Calculated properties

crystal, space group, case, functional, result
LaTiSbO6(10-10) surface, P-31c, terminated by a half layer of La2O4 over TiSb, r²SCAN, change in distance of the outermost O atoms from the slab midplane on relaxation -0.02 Å; change in distance of the outermost La atoms from the slab midplane on relaxation -0.46 Å
Sb2S6O21(012) surface, P-1, "terminated by O (out of SbSO) over SO (out of SO4), 2 O, Sb (out of SbO), a half layer of O, O (out of SbO), SO, S, 3 O (out of SO4), O, 3 O, O, S2O6, SbS (out of SbSO) and SbSO", r2SCAN+rVV10, change in distance of the outermost O atoms from the slab midplane on relaxation 0.02 Å
SrGaTeO5(010) surface, C2/c, terminated by a half layer of Te over 3 O, r²SCAN, change in distance of the outermost Te atoms from the slab midplane on relaxation -0.27 Å
ThSi2-type YSi2, I41/amd, "(103) surface, ending in Si over YSi", r²SCAN, change in distance of the outermost Si atoms from the slab midplane on relaxation -0.13 Å
ullmannite-type BiIrSe(110) surface, -, terminated by a half layer of Se over Ir, r²SCAN, change in distance of the outermost Se atoms from the slab midplane on relaxation -0.16 Å
Ba2Pd3AuSb4(112) surface, P-4m2, terminated by PdSb over Ba2PdAuSb2, r2SCAN+rVV10, change in distance of the outermost Sb atoms from the slab midplane on relaxation 0.00 Å; change in distance of the outermost Pd atoms from the slab midplane on relaxation -0.48 Å
strontium boride(100) surface, Pm-3m, terminated by a half layer of Sr over B, r²SCAN, change in distance of the outermost Sr atoms from the slab midplane on relaxation -0.22 Å
La2Cu2In(100) surface, P4/mbm, terminated by a half layer of In over Cu, r²SCAN, change in distance of the outermost In atoms from the slab midplane on relaxation -0.31 Å